* a-InGaZnO₄, O atom (bonded to 1 In, 1 Ga and 1 Zn; 2.33 Å from the defect) at interstitial H (charge +1; as a hydroxyl; nearest metals Ga at 2.4 Å, Zn at 2.4 Å, Zn at 2.5 Å, Zn at 2.8 Å and Ga at 2.9 Å): r2SCAN (remark: not checked against measurements; a learned potential made the glass; without the cell's charged background, about 0.2 eV higher per unit of positive charge; with the core hole its sign may differ) initial-state contribution to the O 1s binding energy shift from the average over O atoms in the defect-free film -0.60 eV, initial-state O 1s core-level shift (CLS) from the same atom's binding energy in the pristine structure 0.14 eV